First-principles data

Si3N4 (amorphous, surface NH2: 4.3 nm⁻², surface NH: 4.3 nm⁻²), etch step (*N)2(*NH)Si(NH2) + HF(g) + NH3(g) → (*N)2(*NH)SiF + NH3(g) + NH3(g) (HF replacing NH2, with NH3 as the proton's relay), scission of the 1.71 Å bond at the Si with starting Si-N bonds of 1.71, 1.71, 1.81 and 1.85 Å, in-plane cell area 1.16 nm² by r²SCAN+rVV10 (remark: a proton is already shared or passed in the adsorbed state; one patch of a glass that a learned potential made; one site of one small amorphous model; the surface is metastable, as it has a lower form) -> vibrational zero-point correction to ΔE‡ with respect to the pre-reaction adsorption complex 0.05 eV, ZPVE correction to ΔE_coads of the two molecules in the pre-reaction state 0.17 eV
Ge(100)-(2×1):H,SH in which every dimer carries one SH and one H and every SH sits on the same side of the row, etch step (*Ge)2(*GeH)Ge(SH) + HCl(g) → (*Ge)(*GeH)GeCl(SH) + *GeH (HCl breaking the Ge-Ge back bond), Ge site with initial Ge–S 2.26 Å and Ge–Ge 2.45/2.46/2.50 Å, 1.28 nm² cell by r²SCAN+rVV10 -> change in zero-point energy from the adsorbed state to the transition state -0.08 eV, zero-point energy correction to the transition-state energy, relative to the separated reactants -0.04 eV, ΔZPE of adsorption before reaction 0.04 eV, ZPE correction to the reaction energy (separated reactants → product) 0.04 eV
OH-terminated α-cristobalite SiO2(101) with 4.9 OH nm⁻² as single silanols, reaction O-Ta(NMe2)2(OH)2* + H2O → O-Ta(NMe2)(OH)3* + HNMe2 (co-reactant's ligand exchange; following O-H* + Ta(NMe2)5 → O-Ta(NMe2)4* + HNMe2 and then O-Ta(NMe2)4* + H2O → O-Ta(NMe2)3(OH)* + HNMe2 and then O-Ta(NMe2)3(OH)* + H2O → O-Ta(NMe2)2(OH)2* + HNMe2; the grafted Ta is bonded to one O and one OH of the surface), calculated in a cell of 1.63 square nanometers by r²SCAN+rVV10 -> ΔZPE‡ relative to the adsorbed pre-reaction complex -0.08 eV, zero-point energy correction to the transition-state energy relative to the separated reactants 0.04 eV, zero-point correction to the adsorption energy of the unreacted molecule 0.11 eV, reaction zero-point energy change ΔZPE (infinitely separated reactants to infinitely separated products) 0.13 eV
hydroxylated α-Al2O3(0001), with 15.3 bridging OH per nm², reaction O-H* + WCl6 → O-WCl5* + HCl (first ligand exchange), 1.37 nm² cell by r²SCAN+rVV10 (remark: the saddle covers only a later part of the step) -> zero-point correction to the activation barrier (from the start of the path) -0.07 eV, zero-point energy correction to the transition-state energy relative to the separated reactants -0.09 eV
H-Si(110) surface with each top Si atom singly terminated, etch step (*Si)Si(OH)3 + H2O(g) + H2O(g) → *SiH + H2O(g) + Si(OH)4(g) (H2O breaking the last Si-Si back bond, with a second H2O as the proton's relay; once the site has reacted with 2 H2O), computational cell spanning 1.25 nm² in the surface plane by r²SCAN+rVV10 (remark: the relay never takes the proton) -> vibrational zero-point correction to ΔE‡ with respect to the pre-reaction adsorption complex 0.00 eV, ZPE correction to the transition-state energy relative to the separated reactants 0.20 eV
otherwise clean GaAs(001)-c(4×4)α, reaction Cl* + H* → HCl(g) (recombinative desorption) at the two atoms of one dimer (Ga-Cl and As-H), at the center dimer of a dimer block, 1.28 nm² supercell by r²SCAN+rVV10 -> zero-point vibrational energy correction to the barrier height -0.09 eV, ΔE_ZPE of the reaction, with the products at infinite separation -0.05 eV
clean InP(110), reaction Te(C2H5)2(g) → TeC2H5* + C2H5* (dissociative adsorption; TeC2H5 goes to the In atom and C2H5 to the P atom) at two bonded surface atoms (bare In and bare P), 1.47 nm² cell by r²SCAN+rVV10 -> ΔZPE‡ relative to the adsorbed pre-reaction complex -0.06 eV, zero-point energy correction to the transition-state energy relative to the separated reactants -0.04 eV, zero-point correction to the adsorption energy of the unreacted molecule 0.02 eV, ZPE correction to the reaction energy, separated reactants to product 0.02 eV
H-covered Si(110), reaction H* + H* → H2(g) (recombinative desorption) at two top atoms that face each other across a trough (Ge-H and Ge-H), 1.25 nm² cell by r²SCAN+rVV10 -> zero-point vibrational energy correction to the barrier height -0.09 eV, ΔE_ZPE of the reaction, with the products at infinite separation -0.14 eV
ZrO2(-111) (monoclinic, fluorinated surface, 18.0 F/nm²), ligand transfer F* + AlCl(CH3)2 → Cl* + AlF(CH3)2, which hands Cl to a top Zr atom (originally bonded to 5 F and 3 O; already with 1 Cl in place of as many F), simulation cell with a 1.33 nm² cross-section parallel to the surface by r²SCAN+rVV10 (remark: the starting surface has a lower form; the surface is metastable, as it has a lower form) -> change in zero-point energy from the adsorbed state to the transition state -0.01 eV, zero-point energy correction to the transition-state energy, relative to the separated reactants 0.05 eV, ΔZPE of adsorption before reaction 0.06 eV